Computed values

When InGaZnO4 (R3m) with Ce on 25% of the Ga sites (3.1×10²¹ cm⁻³) (crystal with Ga and Zn in separate layers, periodic array of neutral dopants, at the undoped r2SCAN lattice, no spin-orbit coupling) is calculated with HSE06 on r²SCAN geometries (remark: not checked against measurements), the calculated mean energy of the majority-spin Ce f level in the gap (above the valence band edge) is 2.91 eV, the calculated bottom of the majority-spin Ce f level in the gap (above the valence band edge) is 2.42 eV, the calculated top of the majority-spin Ce f level in the gap (above the valence band edge) is 3.03 eV, the filling of the majority-spin Ce f level in the gap is 99 % and the share on Ce of the majority-spin Ce f level in the gap is 89 %.